Computed values

Calculations on C solute at the (10-12)[1-210] STGB in hcp Ru (interstitial solute, areal density 5.84 nm⁻²) with LAK + Landauer transport (remark: the same calculation in r2SCAN missed its lab check on pure metals' clean boundaries; may not be converged) yield a specific resistance added to the clean boundary's of 0.062 fΩ m², a specific resistance of 0.612 fΩ m², a mean electron reflection probability of 51.7 % and a Landauer conductance per area of 0.8438 ×10¹⁵ S/m². Calculations on the band of the bend of SiH bonded to three Si (4 modes per cell) at the reacting site after the step Si-H* + Si(nPr)Cl3 → Si-Si(nPr)Cl2* + HCl on Si(100)-(2×1):H with one H bonded to each Si of every dimer (lateral cell size 1.2 nm²) with r²SCAN+rVV10 (remark: not checked against measurements; this method's intensities are noisy on Si and Ge, and weak ones by twofold or more; the product may have lower forms) yield an infrared intensity (per cell, field normal to the surface) of 0.7 km/mol.